Computed values

| Compound | Symmetry | Method | Mean Bader charge on hafnium atoms [e] | Mean Bader charge on nickel atoms [e] | Mean Bader charge on gallium atoms [e] |
|---|---|---|---|---|---|
| HfNi3Ga2 | P63/mmc | r2SCAN | 1.73 | -0.66 | 0.12 |